DFT results

ordered Rb0.5K0.5FeF3 [I422] was studied in r2SCAN+U, where its formation energy per atom equals -2.8 eV per atom.